Calculated properties

Calculations on V_{O}⁰ (site 2 of 6) in monoclinic tungsten trioxide (No. 14) (periodic cell with 32 atoms) with PBEsol (remark: doubtful: the moment doesn't fit the electron count, so bands are partly filled on this k-mesh) yield a computed widest gap in the density of states around E_F of 0.926 eV and a computed gap between the highest occupied and lowest unoccupied levels of 0.000 eV. Experiment gives WO3 (P21/c) a band gap of 2.8 eV (n-type).
Calculations on Zn2CdS3 (zinc cadmium sulfide) (No. 36) with PET-OMat-S (machine-learned potential) yield an average volume per atom of 22.0 Å³ per atom.
With SevenNet-l3i5 (machine-learned potential), we obtain for YScInGaN4 (P2/m) a θ_D from elastic constants of 472.0 K.
Calculations on a (110)-oriented surface of dipotassium sodium hexafluoroaluminate (K2NaAlF6) (No. 225) (5.7-Å-thick slab) with SevenNet-l3i5 (machine-learned potential) yield a specific surface energy of 0.49 J/m^2.
Calculations on NiCuSb2 (P-3m1) with PET-OMat-S (machine-learned potential) yield a formation energy per atom of -0.15 eV per atom.
Calculations on ordered Sn0.5Ge0.5O2(010) (No. 14) (9.4-Å-thick slab) with HSE06@PBE yield a computed minimum direct band gap of 3.076 eV.
With PBE, we obtain for N_{i}⁰ in Hf5CN4 (No. 87) (periodic cell with 30 atoms) a maximum atomic displacement in the host lattice of 0.305 Å.
With r2SCAN, we obtain for a (010)-oriented surface of Hf2Ta3C5 (hafnium tantalum carbide) (No. 71) (9.0-Å-thick slab) a specific surface energy of 1.64 J/m^2.